DFT results

Within r²SCAN+rVV10, WF6 on the SrO-terminated, hydroxylated tetragonal SrTiO3(001) surface (3.3 nm⁻² OH bridging two Sr atoms, 3.3 nm⁻² lattice OH) (not dissociated, surface concentration 0.83E14 cm-2) (remark: the real surface's reconstruction is left out; the surface is metastable, as it has a lower form; a bond of the surface opens) is found to have a shortest bond from adsorbate F to surface Sr of 2.56 Å, a shortest bond from adsorbate W to surface O of 1.79 Å and a largest change in d(W–F) from the free to the adsorbed molecule of 0.150 Å.